Simulation summary

formula; case; method; remark; shortest Si-Ni bond distance [Å]; distance from Si to its farthest bonded Ni neighbor [Å]; d(Si–Si) [Å]; Si–O bond length to the adsorbate [Å]
NiSi(010) (clean surface, Pnma indexing, b = shortest axis); "surface Si atom (bonded to 4 Ni and Si, and to O of the adsorbate; level with the adsorbate-free surface's top heavy atom) beside reacted MoOCl4 (split into Cl3MoO (on Ni and Si) and Cl (on Si)), areal coverage of 0.89 per square nanometer"; r²SCAN+rVV10; "the thin slab distorts; the surface is metastable, as it has a lower form; other products may be lower"; 2.30; 2.43; 2.44; 1.67